DFT results

formula	case	functional	remark	lower end of the band's harmonic frequency range [cm^-1]	harmonic frequency ω of the band's highest-frequency mode [cm^-1]
OH-terminated α-cristobalite SiO$_2$(101) with 4.9 single Si-OH groups per nm²	band of the bend of CH bonded to two C and Hf (the 4th highest in wavenumber of 5 such; 2 modes per cell) at the reacting site after the step O-Hf(C5H5)(NMe2)(OH)* + H2O → O-Hf(C5H5)(OH)2* + HNMe2 (earlier: HfCp(NMe2)3 binds at O-H and loses NMe2 as HNMe2, then H2O replaces the grafted group's NMe2 with OH, releasing HNMe2), simulation cell of 1.6 nm²	r²SCAN+rVV10	such values missed their lab check in r2SCAN+rVV10; the product may have lower forms	907	920
β-Si3N4(0001) with 6.0 NH2 and 6.0 NH per nm²	band of the umbrella of CH3 bonded to N (4 modes per cell) at the reacting site before the step N-Hf(NH2)(NMe2)2* + NH3 → N-Hf(NH2)2(NMe2)* + HNMe2 (earlier: Hf(NMe2)4 binds at N-H and loses NMe2 as HNMe2, then NH3 replaces the grafted group's NMe2 with NH2, releasing HNMe2), 1.5 nm² cell	r²SCAN+rVV10	such values missed their lab check in r2SCAN+rVV10	1414	1448
clean (110) surface of tungsten	band of the antisymmetric C-H stretch of CH3 bonded to C (the lower in wavenumber of 2 such; 2 modes per cell) at the reacting site after the step Ru(dmbd)(CO)3 → Ru(dmbd)(CO)2* + CO* (dmbd = 2,3-dimethylbutadiene), simulation cell of 1.1 nm²	r²SCAN+rVV10	such values missed their lab check in r2SCAN+rVV10; the product may have lower forms	3038	3070
NH$_2$/H-terminated Si(100)-(2×1) (one of each per dimer, all NH$_2$ on the same side of the dimer row)	band of the antisymmetric deformation of CH3 bonded to C (mixed with the antisymmetric deformation of CH3 bonded to N; scissor of CH2 bonded to C and N; 7 modes per cell) at the reacting site after the step N-H* + Hf(NEtMe)4 → N-Hf(NEtMe)3* + HNEtMe, simulation cell of 1.2 nm²	r²SCAN+rVV10	the product may have lower forms	1460	1495